Calculated properties

Q: What does SevenNet-l3i5 (machine-learned potential) give for Mn2SSe in #187 (remark: doubtful: it relaxed to a cell whose proportions differ from the given one's by over 8%)?
A: The lowest q = 0 optical phonon frequency ν_opt (minus sign if imaginary) is 126.1 1/cm.

Task: estimate the PBE result for Cs2LiMnC6N6 in Fm-3m.
Answer: magnetic moment 0.12 μB/atom